## SmNiGa in P-62m
r²SCAN results
remark: 4f levels left out
calculated band gap: 0.00 eV